{"compound": "CuAu₄Zn₂Ge", "space_group": "No. 166", "method": "r²SCAN", "reflectance (450 nm) [%]": 69, "reflectance (550 nm) [%]": 73, "reflectance (633 nm) [%]": 74, "reflectance (650 nm) [%]": 73}
{"compound": "Ba₂Pd₄Zn₃Sn", "space_group": "No. 115", "method": "r²SCAN", "states at the Fermi level [per eV per atom]": 0.50}
{"compound": "BaCaGa4O8", "space_group": "Imm2", "method": "r²SCAN", "electrons per atom (filled shells, O 2p)": 5.1, "band centre from the valence band top (filled shells, O 2p) [eV]": -1.57}
{"compound": "LaHfPd₆", "space_group": "No. 123", "method": "r²SCAN", "unscreened plasma energy of free electrons [eV]": 3.63, "least unscreened plasma energy over polarisations [eV]": 3.34, "lowest plasmon [eV]": 9.91, "interband onset [eV]": 0.47, "sunlight absorbed by an opaque piece [%]": 50, "daylight through a 10 nm film [%]": 12}
{"compound": "Ni4Ge3Si", "space_group": "Pm", "method": "r²SCAN", "field gradient Vzz (Si) [×10²¹ V/m²]": 2.44, "field gradient's asymmetry (Si)": 0.95}
{"compound": "Hg2PaCl5", "space_group": "I4/mmm", "method": "r2SCAN+rVV10", "absorption of a small sphere in water (400 to 700 nm) [μm²/μm³]": 21, "absorption of a small sphere in water (700 to 1350 nm) [μm²/μm³]": 2.1}
{"compound": "Na2ScInO4", "space_group": "P2/m", "method": "HSE", "calculated band gap [eV]": 4.50}
{"compound": "YCu₈Ga₄", "space_group": "No. 139", "method": "r²SCAN", "mean Bader basin volume (Y) [Å³]": 14.9, "mean Bader basin volume (Cu) [Å³]": 13.6, "mean Bader basin volume (Ga) [Å³]": 13.9}
{"compound": "HfPd₅Au₆", "space_group": "No. 71", "method": "r²SCAN", "plasma frequency [eV]": 4.30, "rms Fermi velocity [×10⁵ m/s]": 5.44, "resistivity times mean free path [×10⁻¹⁶ Ω m²]": 15.6, "lowest plasma frequency [eV]": 4.17, "highest plasma frequency [eV]": 4.51, "resistivity times mean free path along best axis [×10⁻¹⁶ Ω m²]": 14.2}
{"compound": "AgSnF₅", "space_group": "No. 15", "method": "GW (G0W0@r2SCAN)", "quasiparticle weight at valence top": 0.77, "quasiparticle weight at conduction bottom": 0.86}
{"compound": "CaV₂O₄", "space_group": "No. 160", "method": "r2SCAN+U shifted to the HSE06 gap", "refractive index at long wavelengths": 2.08, "electronic permittivity": 4.31, "refractive index at 589 nm": 2.16, "birefringence at long wavelengths": 0.058, "birefringence at 589 nm": 0.092, "onset of direct absorption at 1 per μm [eV]": 2.78}
{"compound": "Ag₂Au₃S₃", "space_group": "No. 5", "method": "r2SCAN+rVV10", "remark": "metallic, and in good metals electrons carry most of the heat", "bulk over shear modulus": 4.22, "longitudinal sound speed [km/s]": 2.56, "transverse sound speed [km/s]": 1.09, "mean sound speed [km/s]": 1.23, "Debye temperature [K]": 131, "minimum lattice thermal conductivity [W/(m K)]": 0.34}
{"compound": "In₆GaSn", "space_group": "No. 2", "method": "r²SCAN", "electrons per atom (filled shells, Ga 4p)": 1.8, "band centre from the Fermi level (filled shells, Ga 4p) [eV]": -3.25, "electrons per atom (filled shells, Sn 5s)": 1.5, "band centre from the Fermi level (filled shells, Sn 5s) [eV]": -6.64, "electrons per atom (filled shells, Sn 5p)": 2.4, "band centre from the Fermi level (filled shells, Sn 5p) [eV]": -2.81}
{"compound": "Sr2PtAuN", "space_group": "P4/mmm", "method": "HSE", "calculated band gap [eV]": 0.00}
{"compound": "C₁₀H₁₈N₂NiO₈", "space_group": "No. 14", "method": "r2SCAN+rVV10", "mean Bader charge (N) [e]": -1.31, "mean Bader charge (H) [e]": 0.20, "mean Bader charge (Ni) [e]": 1.39, "mean Bader charge (C) [e]": 0.77, "mean Bader charge (O) [e]": -1.25}
{"compound": "Ce₂UPu₃P₆", "space_group": "No. 12", "method": "r²SCAN", "magnetic moment [μB per atom]": 1.61}
{"compound": "MgTiB₄", "space_group": "No. 71", "method": "r²SCAN", "shear modulus [GPa]": 195, "Young's modulus [GPa]": 443, "Poisson ratio": 0.14, "density [g/cm³]": 3.56, "hydrostatic bulk modulus [GPa]": 200, "universal anisotropy index": 0.30}
{"compound": "Tl₂LaAcSe₄", "space_group": "No. 10", "method": "HSE", "calculated least direct gap [eV]": 2.42, "calculated band gap with spin-orbit coupling [eV]": 2.15, "calculated least direct gap with spin-orbit coupling [eV]": 2.34}
{"compound": "Mg₂V₄O₉", "space_group": "No. 15", "method": "HSE", "calculated least direct gap [eV]": 1.09}
{"compound": "TiTaRhPt", "space_group": "No. 119", "method": "r²SCAN", "colour CIELAB (L*)": 81, "colour CIELAB (a*)": -3, "colour CIELAB (b*)": 3, "colour CIELAB (C*)": 4}
{"compound": "CaSn5Se6", "space_group": "C2/m", "method": "r2SCAN+rVV10", "calculated least direct gap [eV]": 0.24, "calculated band gap with spin-orbit coupling [eV]": 0.19}
{"compound": "MgInAl₂", "space_group": "No. 99", "method": "r²SCAN", "width of hyperbolic range [eV]": 0.00, "mean interband ε2 from 800 to 2500 nm": 52}
{"compound": "MoPd₂Zn", "space_group": "No. 123", "method": "r²SCAN", "mean Bader basin volume (Mo) [Å³]": 14.4, "mean Bader basin volume (Pd) [Å³]": 16.1, "mean Bader basin volume (Zn) [Å³]": 11.2}
{"compound": "C₇H₇NO₅", "space_group": "No. 14", "method": "r2SCAN+rVV10", "volume [Å³ per atom]": 9.1}